Calculated properties

Within PBEsol, polar orthorhombic (Pca21) HfO2 with Ti on 12.5% of the cation sites ((111) film at 0% biaxial strain, one quasi-random Hf28Ti4O64 cell, lowest unconstrained path found for polarization reversal in 32 formula units) (remark: not checked against measurements; the saddle is unconfirmed) is found to have an energy barrier for polarization reversal of 46.0 meV per formula unit. SiCl4/CO-covered δ-Ni2Si(100) (b < a < c, Ni-terminated, 5.7 CO/nm²) (surface cell area 1.05 nm²) was studied in r2SCAN+rVV10//rev-vdW-DF2 (remark: the same calculation in rev-vdW-DF2 missed its lab check on clean surfaces), where its E_ads (negative if bound) equals -0.60 eV. Within r2SCAN ΔSCF on r2SCAN+rVV10 geometries, a V atom (in C3H8O3V; bonded to 3 O, and to O of the surface) of the adsorbed product of the step O-VO(OiPr)2* + H2O → O-VO(OH)(OiPr)* + iPrOH (earlier: VO(OiPr)3 binds at O-H and loses OiPr as iPrOH) on silanol-terminated SiO2 (α-cristobalite, (101) face) with 4.9 single ≡Si–OH sites per nm² (coverage 0.61 × 10¹⁴ cm⁻²) (remark: not checked against measurements; the product may have lower forms; less sure for a transition metal in a compound) is found to have an initial-state part of the V 2p3/2 shift (relative to V bonded to 4 O in gaseous VO(OiPr)3) of 1.29 eV. Within r2SCAN, a substitutional Pb impurity at the Ce site in ceria (CeO2) is found to have a number of unpaired electrons in the +3 charge state of 1, a number of unpaired electrons in the +2 charge state of 0.0, a number of unpaired electrons in the 0 charge state of 0.0, a number of unpaired electrons in the -2 charge state of 0.0 and an on-site magnetic moment of Pb in the +3 charge state, integrated over the PAW sphere of -0.01 Bohr magnetons. H in-diffusion at Al/Ru-terminated RuAl(110) (1.3 H atoms/nm², from the lowest-energy site within 2.15 Å below the surface to the lowest-energy site at a depth of 2.15–4.3 Å) was studied in r2SCAN+rVV10 on rescaled rev-vdW-DF2 geometries (remark: not checked against measurements; the slab may have a lower magnetic state), where its overall classical barrier height (ZPE excluded) equals 0.23 eV. Within RPBE//rev-vdW-DF2, SiHCl3 adsorbed on Si-terminated PtSi(011) (axes b < a < c) precovered with 15.8 Si per nm² (1.58 nm² cell) (remark: the same calculation in rev-vdW-DF2 missed its lab check on clean surfaces; the search may have missed a lower arrangement of the layer) is found to have an E_ads (negative if bound) of 0.24 eV and a ΔE_ads relative to the clean surface (positive = weaker adsorption) of 0.02 eV. The reaction O-H* + O-Ta(NMe2)4* → (O)2Ta(NMe2)3* + HNMe2 (later ligand exchange; following O-H* + Ta(NMe2)5 → O-Ta(NMe2)4* + HNMe2; the grafted Ta is bonded to one O of the surface) on OH/H-terminated Si(100)-(2×1) (one of each per dimer, all OH on the same side of the dimer row) (1.18 nm² supercell) was studied in r2SCAN+rVV10, where its ΔZPE of the activation barrier equals 0.04 eV. Within r2SCAN with a full core hole, an O atom (neighbours Ga at 1.80 Å (which has 4 O), Zn at 1.91 Å (4 O), Zn at 1.95 Å (5 O)) in amorphous Ga-Zn oxide (Ga:Zn = 1:1) (defect-free, quenched sample 6, 1 eV broadening, energy scale calibrated to ZnO's measured peak) (remark: not checked against measurements; a learned potential made the glass) is found to have an O K-edge absorption cross section at the 1st of 3 peaks of 1.06 Mb, an O K-edge absorption cross section at the 2nd of 3 peaks of 0.67 Mb and a peak absorption cross section σ_peak at the oxygen K edge (3rd peak out of 3) of 0.43 Mb. interstitial O near the interface of amorphous Al2O3 on amorphous SiO2 (0.5 Å into the amorphous Al2O3 from interface 2, bonded to 1 O + 1 Si at charge +1, bonded to 1 Al + 1 Si at charge -2) was studied in HSE06 (remark: one site in one model; shallow levels aren't counted; the defect moves or rebonds away from this site), where its preferred charge state for a Fermi level at the valence band top of amorphous Al2O3 equals 1 e and its stable charge q with the Fermi energy at the amorphous Al2O3 conduction-band edge equals -2 e. Within RPBE//rev-vdW-DF2, the reaction MoO(OH)Br2* → MoO2Br2* + H* on Mo/Si-terminated tetragonal MoSi2(110) is found to have an activation energy from the adsorbed reactant of 0.81 eV. Within PBEsol on HSE06 geometries, the model's 2 O atoms bonded to two Hf, one In and one Zn in the amorphous HfO2 in a stack of amorphous HfO2 on amorphous InGa3Zn2O8 (remark: atoms' shifts narrowly missed their lab check; one small model of the interface) is found to have an avg. initial-state O 1s CLS vs. mean BE in the a-HfO2 interior of 0.16 eV, a minimum O 1s binding-energy shift in the initial-state approximation, referenced to the mean line inside the amorphous HfO2 layer of 0.13 eV and a maximum initial-state O 1s binding energy minus the corresponding average inside the amorphous HfO2 of 0.19 eV. Within DD-PBE0 on HSE06 geometries, a substitutional Ti impurity at the Al site neighboring a H interstitial defect in wurtzite AlN in P63mc (charge -2, spin 1, about Cs symmetry, nucleus: Al with 4 N at 1.85 to 1.90 Å, 3.13 Å from the atom with the most spin) is found to have an aluminum-27 nuclear quadrupole coupling eQV_zz/h of -3.46 MHz and an integrated spin magnetization in the atom's Voronoi volume of 0.008 electrons. Ti(CH3)2Cp2 adsorbed on Si-terminated C54-TiSi2(111) precovered with 7.7 CH3 per nm² (surface cell area 1.82 nm²) was studied in RPBE//rev-vdW-DF2 (remark: the same calculation in rev-vdW-DF2 missed its lab check on clean surfaces; the surface itself rearranges), where its E_ads (negative if bound) equals 0.48 eV and its ΔE_ads relative to the clean surface (positive = weaker adsorption) equals 0.12 eV. Within r2SCAN, a Zn atom (bonded to 4 O; 3.74 Å from the defect) at interstitial H (charge -1; as a hydroxyl; nearest metals Ga at 2.3 Å, Zn at 2.5 Å, In at 2.6 Å, In at 2.8 Å and Zn at 2.8 Å) in amorphous indium gallium zinc oxide with an atomic ratio of In:Ga:Zn = 3:1:2 (remark: such values missed their lab check; a learned potential made the glass; it may ionize in a larger cell; metals trap two of the electrons, and in HSE06 such forms are almost never as stable as charge +1; the sign means little, as η is near 1) is found to have a ⁶⁷Zn quadrupolar coupling constant C_Q of 22.3 MHz and a quadrupolar asymmetry parameter ηQ of 0.99. A substitutional K impurity at the Hf site in hafnium zirconium oxide HfZrO4 in P21 (alloy with ordered site occupancies) was studied in HSE06 (remark: this charge state isn't settled), where its shortest K–O separation, defect charge +3 equals 2.41 Å and its K off-site displacement, q = +3 equals 0.63 Å. Within r2SCAN on HSE06 geometries, a substitutional Ti impurity at the Hf site in hafnium oxide HfO2 in Pca21 (charge +2, spin 1, about C1 symmetry, nucleus: Ti with 7 O at 1.91 to 2.25 Å, part of the defect, 2.25 Å from the atom with the most spin) (remark: not checked against measurements; a lower, rearranged state exists; the electron may be partly the host's own) is found to have a ⁴⁷Ti QCC of 31.9 MHz. An O atom (bonded to 2 In, 1 Ga and 1 Zn; 3.59 Å from the defect) at interstitial H (charge -1; as a hydroxyl; nearest metals Ga at 2.6 Å, Ga at 2.6 Å, Ga at 2.8 Å, Ga at 3.4 Å and Zn at 3.4 Å) in amorphous indium gallium zinc oxide with an atomic ratio of In:Ga:Zn = 2:3:1 was studied in LAK on r2SCAN geometries (remark: such values missed their lab check; a learned potential made the glass; it may ionize in a larger cell; metals trap two of the electrons, and in HSE06 such forms are almost never as stable as charge +1), where its C_Q(¹⁷O) equals -2.54 MHz. One impact of a neutral 25 eV He atom on bare W(100) surface (normal incidence, impact parameters 1.16 and 1.63 Å to two top-layer W atoms, slab at 0 K, depth measured from the topmost host atom, positive inward) was studied in r2SCAN molecular dynamics (remark: one trajectory, not a mean), where its nearest-neighbor distance dNN of the projectile at 12.8 fs equals 1.33 Å, its nearest-neighbor distance dNN of the projectile at 15.3 fs equals 1.33 Å, its nearest-neighbor distance dNN of the projectile at 36 fs equals 1.04 Å, its nearest-neighbor distance dNN of the projectile at 60.4 fs equals 1.54 Å, its nearest-neighbor distance dNN of the projectile at 124.9 fs equals 1.51 Å and its nearest-neighbor distance dNN of the projectile at 247.8 fs equals 1.58 Å. The ligand transfer O* + TiF4 → O-TiF3* + F*, which hands F to a top Mg atom (originally bonded to 5 O) on bare MgO(100) surface (1.41 nm² surface cell) was studied in r2SCAN+rVV10 (remark: the saddle may be that of another motion), where its zero-point vibrational energy correction to the barrier from the adsorbed state equals -0.03 eV and its ZPE correction to the transition-state energy (vs. separated reactants) equals 0.02 eV. Within harmonic transition-state theory on optB88-vdW//rev-vdW-DF2, CH2NCH* → CH2NC* + H*, Al/Cu-terminated η2-CuAl(001), axes b < c < a (remark: the same calculation in rev-vdW-DF2 missed its lab check on barriers) is found to have a log₁₀ of the forward rate constant kf (s⁻¹) at 200 °C of -1.0, a log₁₀ of the forward rate constant kf (s⁻¹) at 300 °C of 1.6, a log₁₀ of the forward rate constant kf (s⁻¹) at 400 °C of 3.5 and a log10 of the reverse reaction rate per site in s⁻¹ at unit coverages and 300 °C of 6.9. Within harmonic transition-state theory on r2SCAN+rVV10//rev-vdW-DF2, N2O* dissociation to N2* and O* on the Mo(110) surface with 2.3 preadsorbed EtCp ligands per nm² (surface cell area 1.75 nm²) (remark: the same calculation in rev-vdW-DF2 missed its lab check on clean surfaces' barriers) is found to have a log10 of the reverse reaction rate per site in s⁻¹ at unit coverages and 300 °C of -14.7 and a log10 of the reactive uptake coefficient at 300 °C, excluding site blocking by the layer of 0.0. Within harmonic transition-state theory on RPBE//rev-vdW-DF2, the conversion of adsorbed CHCHCCHCCH and adsorbed oxygen into adsorbed CHCCHCCHC and adsorbed OH on Rh(100) is found to have a log10 of the forward reaction rate per site in s⁻¹ at unit coverages and 200 °C of 1.2, a log10 of the forward reaction rate per site in s⁻¹ at unit coverages and 300 °C of 3.1, a log10 of the forward reaction rate per site in s⁻¹ at unit coverages and 400 °C of 4.5 and a log10 of the reverse reaction rate per site in s⁻¹ at unit coverages and 300 °C of 2.4. Within r2SCAN+rVV10//rev-vdW-DF2, the reaction Co(tmeda)Cl2* → Co(tmeda)Cl* + Cl* on Co(0001) (tmeda: tetramethylethylenediamine) (remark: the same calculation in rev-vdW-DF2 missed its lab check; a bond is so stretched that an adsorbate may be little more than its pieces; the path may not begin at the reactant's pose; it probably has a faster way to split; no saddle was found on the path; further bonds break past the saddle) is found to have an energy barrier of the proposed pathway from the adsorbed reactant of 0.20 eV. the reaction AlH3(N(CH3)3)* → AlH2(N(CH3)3)* + H* on Al/Ni-terminated NiAl(110) precovered with 3.7 (Cp) per nm² (surface cell area 1.64 nm²) was studied in harmonic transition-state theory on RPBE//rev-vdW-DF2 (remark: the layer rearranges into a higher form than its reference, and a lower one may exist; may be too fast, as any rise to the separated fragments isn't counted; the reactant is unbound in this method, so this means little), where its log₁₀ of the forward rate constant kf (s⁻¹) at 200 °C equals 12.3, its log₁₀ of the forward rate constant kf (s⁻¹) at 300 °C equals 12.5 and its log₁₀ of the forward rate constant kf (s⁻¹) at 400 °C equals 12.6.